(101) surface of α-cristobalite SiO2 with 4.9 Q³ silanols/nm², band of the C-C stretch of CH bonded to two C and Hf (mixed with the bend of CH bonded to two C and Hf; the 2nd highest in wavenumber of 3 such; 6 modes per cell) at the reacting site after the step O-H* + Hf(MeCp)2Me(OMe) → O-Hf(MeCp)2Me* + MeOH, 1.6 nm² cell / rev-vdW-DF2 (remark: the product may have lower forms) / d_avg of the bonds involved in the stretching mode 1.421 Å